Formula & System & Functional & Remark & Result \\
\hline
Be/Si co-substituted wurtzite GaN with cation-site fractions of 12.5% Be and 12.5% Si & 0 GPa, Ga$_{36}$Be$_6$Si$_6$N$_{48}$ quasirandom supercell, single configuration, one polar domain & r²SCAN+rVV10 & - & clamped-ion e33 -0.81 C m⁻²; internal-strain term of e33 1.35 C m⁻²; elastic stiffness coefficient C33, clamped-ion contribution 495 GPa \\
bare a-HfO$_2$ & reaction [C6H5N]H* + MoCl5 → [C6H5N]MoCl4* + HCl at a full inhibitor layer of aniline (bound by aniline → C6H6N* + H*; 1.7 per nm²), less one molecule per cell,, 1.19 nm² periodic slab, gas held at 10 Pa & transition-state theory on r²SCAN+rVV10 & not checked against measurements; an upper limit; one patch of a glass that a learned potential made; other bonds change too; the reference layer relaxed to a lower form; with estimated vibrations & log10 of the site-normalized net reaction rate in s⁻¹ at 250 °C, with competing channels neglected 4.1; log10 of the site-normalized net reaction rate in s⁻¹ at 400 °C, with competing channels neglected 4.1; log10 of the site-normalized net reaction rate in s⁻¹ at 550 °C, with competing channels neglected 4.0 \\
amorphous MoO$_3$ slab with a surface OH density of 4.1 per nm², modeling the native oxide on molybdenum & inhibitor layer of butanal (bound by butanal → C4H8O*), in-plane cell area 1.46 nm² & HSE06-D3(BJ)//r²SCAN+rVV10 & r2SCAN+rVV10 missed its lab check on layers' densities and losses; one patch of a glass that a learned potential made; some protons have moved; this layer may not form & differential reaction energy per molecule between coverages of 0 and 0.7 nm⁻² -0.75 eV; differential reaction energy per molecule between coverages of 0.7 and 1.4 nm⁻² -0.86 eV; differential reaction energy per molecule between coverages of 1.4 and 2 nm⁻² -0.74 eV; differential reaction energy per molecule between coverages of 2 and 2.7 nm⁻² -0.37 eV; differential reaction energy per molecule between coverages of 2.7 and 3.4 nm⁻² -0.64 eV; differential reaction energy per molecule between coverages of 3.4 and 4.1 nm⁻² -0.18 eV \\
yttrium-doped wurtzite GaN (16.7% of cation sites) & (0001)-oriented film at +1% epitaxial strain, biaxial, one Ga$_{40}$Y$_8$N$_{48}$ special quasirandom structure, uniform switching through the hexagonal layered (h-BN-type) phase & DFT (LDA) & not checked against measurements & polarization switching barrier 395.6 meV per formula unit; ΔE between final and initial polarization states, E$_{final}$ − E$_{initial}$, with dopants kept on their original sites 1.9 meV per formula unit \\
Ru grown pseudomorphically on the clean (100) surface of cubic TaN & - & r²SCAN+rVV10 & - & epitaxial strain relative to bcc (100) at the same volume per atom (positive = tensile) 3.7 % \\
monoclinic Hf$_{0.25}$Zr$_{0.75}$O$_2$, space group P21/c, with Ce substituted on 3.12% of the cation sublattice & zero stress, one Zr$_{24}$Hf$_7$CeO$_{64}$ special quasirandom structure (SQS) & r²SCAN+rVV10 & - & ⟨Z*⟩ of Ce 5.50 e; ⟨Z*⟩ of Zr 5.30 e; ⟨Z*⟩ of Hf 5.23 e; ⟨Z*⟩ of O -2.64 e \\
Ru substituting for Al at the Σ5 (310)[001] symmetric tilt grain boundary in CsCl-type RuAl & substituting on the most open Al site, one antisite atom per 0.84 nm² & DFT-r2SCAN & not checked against measurements & E$_{seg}$ vs. substitutional solute in bulk RuAl (E$_{seg}$ < 0: segregation favored) -0.43 eV \\
gas-phase dissociative electron attachment e⁻ + HfCp2(NH2) → HfCp2⁻ + NH2 & - & B2GP-PLYP-D3(BJ)//ωB97X-D3(BJ) & not checked against measurements & minimum energy thermochemically required for the reaction at 0 K 4.42 eV \\